Task: estimate the r2SCAN+SOC result for a neutral strontium interstitial (Srᵢ) in Sr₈PtBi₅ in I4̄, #82 (periodic cell with 28 atoms).
Answer: DOS within ~0.4 eV of E_F 0.129 states/eV per atom

Q: What does HISS give for neutral antisite rhodium on the phosphorus sublattice (Rh_P) in LaRh₂P₂ in P3₂21, #154 (periodic cell with 30 atoms)?
A: The DOS within ~0.4 eV of E_F is 0.321 states/eV per atom.

Q: What does DFT (PBEsol) give for a sulfur-on-bromine substitution (S_Br) (2-fold site) in Rb₂NaScBr₆ in I4/m, #87 (sublattice concentration 1/30)?
A: The ΔE_sub is 2.7 eV.

Task: estimate the DFT (PBEsol) result for a neutral vacant platinum site (Va_Pt) (12-fold site) in CaMg₂Pt₉ in R3̄m, #166 (periodic cell with 36 atoms) (remark: doubtful: it relaxed to a cell whose proportions differ from the given one's by over 8%).
Answer: DOS within ~0.4 eV of E_F 0.605 states/eV per atom